Computed values

According to DFT-r2SCAN, substitutional Co on the Ru site of the Σ9(221)[1-10] symmetric tilt grain boundary in CsCl-type RuAl (1.25 solutes per nm² of boundary) has a shortest Co–Al interatomic distance of 2.60 Å, a shortest Co–Ru interatomic distance of 2.69 Å, a Bader charge on the cobalt solute of -0.28 e, a GB expansion along the plane normal, referenced to the clean GB of 0.01 Å and a magnetic moment of the Co solute of 1.77 μ_B.